First-principles data

[PBEsol+DMFT] orthorhombic Sr3LaRuZnO8 (space group Amm2), under biaxial strain of +0.8% in the (100) plane: calculated electronic band gap = 0.82 eV
[vdW-DF-C09] Cs2TiCl4IBr (space group I4mm): calculated electronic band gap = 1.27 eV
[SevenNet-l3i5 (machine-learned potential)] Ba2SrY3Ag3Sn3 (space group Imm2), +1% biaxial strain in the (100) plane: cell volume per atom = 30.1 Å^3/atom
[MACE-MPA-0 (machine-learned potential)] HgMg4O5 (space group I4/mmm): Hill shear modulus = 63.09 GPa, VRH-averaged elastic modulus E = 160.5 GPa, stiffness matrix element C11 = 262.0 GPa, stiffness matrix element C12 = 68.51 GPa, stiffness matrix element C13 = 72.88 GPa, stiffness matrix element C33 = 143.4 GPa
[SevenNet-0 (machine-learned potential)] cubic CuZrF6 (remark: doubtful: it includes the strain energy of another functional's geometry): energy relative to the P-3 phase = -87.99 meV/atom
[r2SCAN+D3(BJ)] Ta2MoS5Se (space group Cm), +4.5% shear strain between [100] and [010]: N(E) within ~0.2 eV of EF = 0.588 states/eV per atom, elastic strain energy = 8.739 meV/atom, shear stress σs = 3.269 GPa
[PET-OMat-S (machine-learned potential)] tetragonal Cr3Al4 (space group I4/mmm), under biaxial strain of -0.8% in the (001) plane: cell volume per atom = 13.5 Å^3/atom
[PET-MAD-S 1.6 (machine-learned potential)] orthorhombic Sc2Cu2Al2InSn (space group Cmmm) (remark: without LO-TO splitting): maximum zone-center phonon frequency (no LO-TO splitting) = 320 cm-1
[DFT-HSE06] monoclinic BaTa3O8 (space group C2/m) (remark: doubtful: it includes the strain energy of another functional's geometry): enthalpy of formation = -2.85 eV atom⁻¹
[MACE-MPA-0 (machine-learned potential)] Al2TeS (space group P4/mmm): stiffness matrix element C44 = 15.69 GPa, νH = 0.271, longitudinal sound velocity vl (polycrystalline) = 4.546 km s⁻¹, polycrystalline shear wave velocity = 2.546 km s⁻¹, ΘD (elastic) = 302.0 K
[BEEF-vdW] ZrVNi2Ge4 (space group P4mm), on the lattice of ZrTiNi2Ge4: N(E) within ~0.2 eV of EF = 0.697 states/eV per atom, DOS spin polarization near EF = -18.26 %, highest spin moment of any atom = 0.697 Bohr magnetons
[DFT-HSE06] Mg4HgS2Te3 (space group Cm): ⟨d⟩ from the Mg site to its 4 NNs = 2.666 Å
[evGW0@PBEsol] orthorhombic IF5 (space group Cmc21), under 1 GPa: calculated electronic band gap = 8.90 eV
[DFT-HSE06] orthorhombic Co5Al6 (space group Immm), uniaxial [100] strain of -0.8%: cell volume per atom = 11.9 Å^3/atom
[rVV10] triclinic C7H7ClO4 (space group P-1), under 0.5 GPa (remark: doubtful: two programs disagree under rVV10): hole conductivity effective mass (directional harmonic mean) = 4.512 m_0
[DFT-PBEsol] cubic V6RhGa (space group Pm-3) (remark: without LO-TO splitting): maximum zone-center phonon frequency (no LO-TO splitting) = 291 cm-1
[DFT-r2SCAN] Zr6CrSb2 (space group P-62m), -0.5% uniaxial strain along [1-100]: calculated electronic band gap = 0.00 eV
[rev-vdW-DF2] rhombohedral Pb3Te4 (space group R-3m): N(E) within ~0.2 eV of EF = 0.693 states/eV per atom
[r2SCAN+D3(BJ)] rhombohedral COSe (space group R3m), under biaxial strain of +1.5% in the (10-10) plane: elastic strain energy = 0.610 meV/atom, average in-plane normal stress (+ tensile, − compressive) = 0.256 GPa
[rev-vdW-DF2] trigonal WMo2O8 (space group P-3m1), under biaxial strain of +1% in the (001) plane: N(E) within ~0.4 eV of EF = 0.296 states/eV per atom, elastic strain energy = 1.397 meV/atom, average in-plane normal stress (+ tensile, − compressive) = 1.396 GPa
[DFT-r2SCAN] orthorhombic MoPd2 (space group Immm): N(E) within ~0.2 eV of EF = 0.650 states/eV per atom, average Fermi velocity = 4.823 10⁵ m/s
[MACE-MPA-0 (machine-learned potential)] monoclinic Pb2GeS4 (space group P21/m): enthalpy of formation = -0.45 eV atom⁻¹
[HSE06+D3] monoclinic ordered AsSe1.5S0.5 (space group Cm): cell volume per atom = 24.7 Å^3/atom
[PET-MAD-S 1.6 (machine-learned potential)] orthorhombic SrNbNO2 (space group Ima2): cell volume per atom = 13.5 Å^3/atom